Simulation summary

Task: estimate the r²SCAN+rVV10 result for a free-standing (111) film of 5 cation layers cut from non-polar orthorhombic (Pbcn) Hf0.5Zr0.5O2 (indexed on a 4.9 × 5.7 × 5.2 Å cell, Hf and Zr in alternate planes, with 1 HF taken up on each face per 48 Å² cell) (remark: not checked against measurements; it may have no barrier to the lower form; sensitive to the arrangement of H; only metastable).
Answer: vertical distance from cation layer 1 to cation layer 2, counted from the face where the vacuum level is higher 3.037 Å, vertical distance from cation layer 2 to cation layer 3, counted from the face where the vacuum level is higher 3.044 Å, vertical distance from cation layer 3 to cation layer 4, counted from the face where the vacuum level is higher 3.042 Å and vertical distance from cation layer 4 to cation layer 5, counted from the face where the vacuum level is higher 3.036 Å